Task: estimate the DFT (PBEsol) result for Cu2ICl (P-4m2) (remark: doubtful).
Answer: long-wavelength index of refraction (isotropic average) 2.528

Task: estimate the DFT (r2SCAN) result for titanium orthosilicate (F-43m).
Answer: long-wavelength index of refraction (isotropic average) 1.569 and optical anisotropy Δn (ne − no) 0.000